Calculated properties

We ran PET-OMat-S (machine-learned potential) on Pt$_4$Ni$_2$CuAgAl$_8$ in Imm2, no. 44 (+3% equibiaxial strain in (001)) and found that its atomic volume is 14.4 Å3/atom. We ran DFT-PBE on HfZr$_3$O$_8$ in P-4m2, no. 115 and found that its atomic volume is 11.5 Å3/atom. When In$_2$Ga$_2$As$_3$Sb in R3m, no. 160 (+1.5% uniaxial strain parallel to [0001]) is calculated with WC, the atomic volume is 27.7 Å3/atom. When tetragonal CaMnO$_3$ is calculated with PET-OMat-S (machine-learned potential), the atomic volume is 10.8 Å3/atom.